Simulation summary

r²SCAN + a Boltzmann size-effect model predicts that body-centered cubic Mg ((001) top surface, current along [100], single crystal with fully diffuse surfaces) (remark: not checked against measurements; the phonons aren't converged; the lattice has imaginary phonons at 295 K in one or more functionals) has a square-wire resistivity at 295 K and 5 nm linewidth of 21.6 μΩ·cm, a square-wire resistivity at 295 K and 10 nm linewidth of 14.4 μΩ·cm and a square-wire resistivity at 295 K and 20 nm linewidth of 10.4 μΩ·cm.
r²SCAN with spin–orbit coupling + a Boltzmann size-effect model predicts that CoSn-type NiIn (averaged over orientations, single crystal with fully diffuse surfaces) (remark: not checked against measurements; its bulk resistivity comes from a calculation that missed its lab check) has a square-wire resistivity at 295 K and 5 nm linewidth of 74.9 μΩ·cm, a square-wire resistivity at 295 K and 10 nm linewidth of 46.6 μΩ·cm, a square-wire resistivity at 295 K and 20 nm linewidth of 32.0 μΩ·cm and a square-wire resistivity at 295 K and 50 nm linewidth of 22.9 μΩ·cm.
r²SCAN + a Boltzmann size-effect model gives cubic LiCu2Ge (Fm-3m) (averaged over orientations, single crystal with fully diffuse surfaces) (remark: not checked against measurements; its bulk resistivity comes from a calculation that missed its lab check) a square-wire resistivity at 295 K and 5 nm linewidth of 25.3 μΩ·cm, a square-wire resistivity at 295 K and 10 nm linewidth of 16.2 μΩ·cm, a square-wire resistivity at 295 K and 20 nm linewidth of 11.5 μΩ·cm and a square-wire resistivity at 295 K and 50 nm linewidth of 8.75 μΩ·cm.
r²SCAN + a Boltzmann size-effect model gives tetragonal Hf2Si (I4/mcm) ((111) top surface, current along [10-1], single crystal with fully diffuse surfaces) (remark: not checked against measurements; its bulk resistivity comes from a calculation that missed its lab check) a square-wire resistivity at 295 K and 5 nm linewidth of 81.1 μΩ·cm, a square-wire resistivity at 295 K and 10 nm linewidth of 54.1 μΩ·cm and a square-wire resistivity at 295 K and 20 nm linewidth of 39.9 μΩ·cm.
r²SCAN + a Boltzmann size-effect model gives NiAs-type IrSn ((10-10) top surface, current in that plane and perpendicular to [-12-10], single crystal with fully diffuse surfaces) (remark: not checked against measurements; its bulk resistivity comes from a calculation that missed its lab check) a square-wire resistivity at 295 K and 5 nm linewidth of 54.2 μΩ·cm, a square-wire resistivity at 295 K and 10 nm linewidth of 35.5 μΩ·cm and a square-wire resistivity at 295 K and 20 nm linewidth of 25.6 μΩ·cm.
r²SCAN + a Boltzmann size-effect model predicts that LiIrAl2 (Fm-3m) ((111) top surface, current along [10-1], single crystal with fully diffuse surfaces) (remark: not checked against measurements; its bulk resistivity comes from a calculation that missed its lab check) has a square-wire resistivity at 295 K and 5 nm linewidth of 25.9 μΩ·cm, a square-wire resistivity at 295 K and 10 nm linewidth of 17.9 μΩ·cm and a square-wire resistivity at 295 K and 20 nm linewidth of 13.7 μΩ·cm.
PBEsol + a Boltzmann size-effect model predicts that hexagonal TaB2 (averaged over orientations, single crystal with fully diffuse surfaces) (remark: not checked against measurements; its bulk resistivity comes from a calculation that missed its lab check) has a square-wire resistivity at 295 K and 5 nm linewidth of 20.6 μΩ·cm, a square-wire resistivity at 295 K and 10 nm linewidth of 14.8 μΩ·cm, a square-wire resistivity at 295 K and 20 nm linewidth of 11.9 μΩ·cm and a square-wire resistivity at 295 K and 50 nm linewidth of 10.2 μΩ·cm.
r²SCAN + a Boltzmann size-effect model gives tetragonal Ru2Al3 (I4/mmm) ((101) top surface, current along [010], single crystal with fully diffuse surfaces) (remark: not checked against measurements; its bulk resistivity comes from a calculation that missed its lab check) a square-wire resistivity at 295 K and 5 nm linewidth of 20.6 μΩ·cm, a square-wire resistivity at 295 K and 10 nm linewidth of 13.6 μΩ·cm and a square-wire resistivity at 295 K and 20 nm linewidth of 9.91 μΩ·cm.
PBEsol + a Boltzmann size-effect model predicts that LuPdAl (P-62m) ((10-10) top surface, current in that plane and perpendicular to [0001], single crystal with fully diffuse surfaces) (remark: not checked against measurements; its bulk resistivity comes from a calculation that missed its lab check; the lattice has imaginary phonons at 295 K in one or more functionals) has a square-wire resistivity at 295 K and 5 nm linewidth of 68.7 μΩ·cm, a square-wire resistivity at 295 K and 10 nm linewidth of 53.7 μΩ·cm and a square-wire resistivity at 295 K and 20 nm linewidth of 46.0 μΩ·cm.
RPBE + a Boltzmann size-effect model gives NiAs-type CuSn (averaged over orientations, single crystal with fully diffuse surfaces) (remark: not checked against measurements; its bulk resistivity comes from a calculation that missed its lab check) a square-wire resistivity at 295 K and 5 nm linewidth of 25.4 μΩ·cm, a square-wire resistivity at 295 K and 10 nm linewidth of 16.2 μΩ·cm, a square-wire resistivity at 295 K and 20 nm linewidth of 11.5 μΩ·cm and a square-wire resistivity at 295 K and 50 nm linewidth of 8.72 μΩ·cm.
r²SCAN + a Boltzmann size-effect model gives hexagonal NbSi2 ((11-20) top surface, current along [0001], single crystal with fully diffuse surfaces) (remark: not checked against measurements; its bulk resistivity comes from a calculation that missed its lab check) a square-wire resistivity at 295 K and 5 nm linewidth of 41.6 μΩ·cm, a square-wire resistivity at 295 K and 10 nm linewidth of 30.7 μΩ·cm and a square-wire resistivity at 295 K and 20 nm linewidth of 25.7 μΩ·cm.
r²SCAN + a Boltzmann size-effect model predicts that MnP-type NiSi (Pnma) ((010) top surface, current along [100], single crystal with fully diffuse surfaces) (remark: not checked against measurements; its bulk resistivity comes from a calculation that missed its lab check) has a square-wire resistivity at 295 K and 5 nm linewidth of 20.7 μΩ·cm, a square-wire resistivity at 295 K and 10 nm linewidth of 15.2 μΩ·cm and a square-wire resistivity at 295 K and 20 nm linewidth of 12.1 μΩ·cm.
r²SCAN + a Boltzmann size-effect model gives WAlB (Cmcm) ((001) top surface, current in that plane and perpendicular to [100], single crystal with fully diffuse surfaces) (remark: not checked against measurements; its bulk resistivity comes from a calculation that missed its lab check) a square-wire resistivity at 295 K and 5 nm linewidth of 198 μΩ·cm, a square-wire resistivity at 295 K and 10 nm linewidth of 127 μΩ·cm and a square-wire resistivity at 295 K and 20 nm linewidth of 90.7 μΩ·cm.
r²SCAN + a Boltzmann size-effect model predicts that cubic Ag2ScAl (Fm-3m) ((110) top surface, current in that plane and perpendicular to [1-10], single crystal with fully diffuse surfaces) (remark: not checked against measurements; its bulk resistivity comes from a calculation that missed its lab check) has a square-wire resistivity at 295 K and 5 nm linewidth of 34.1 μΩ·cm, a square-wire resistivity at 295 K and 10 nm linewidth of 25.8 μΩ·cm and a square-wire resistivity at 295 K and 20 nm linewidth of 21.5 μΩ·cm.
r²SCAN + a Boltzmann size-effect model predicts that D8m W5Si3 (averaged over orientations, single crystal with fully diffuse surfaces) (remark: not checked against measurements; its bulk resistivity comes from a calculation that missed its lab check) has a square-wire resistivity at 295 K and 5 nm linewidth of 78.8 μΩ·cm, a square-wire resistivity at 295 K and 10 nm linewidth of 62.7 μΩ·cm, a square-wire resistivity at 295 K and 20 nm linewidth of 54.9 μΩ·cm and a square-wire resistivity at 295 K and 50 nm linewidth of 50.6 μΩ·cm.
PBEsol + a Boltzmann size-effect model predicts that L12 Ni3Si (averaged over orientations, single crystal with fully diffuse surfaces) (remark: not checked against measurements; its bulk resistivity comes from a calculation that missed its lab check) has a square-wire resistivity at 295 K and 5 nm linewidth of 93.0 μΩ·cm, a square-wire resistivity at 295 K and 10 nm linewidth of 64.3 μΩ·cm, a square-wire resistivity at 295 K and 20 nm linewidth of 49.5 μΩ·cm and a square-wire resistivity at 295 K and 50 nm linewidth of 40.6 μΩ·cm.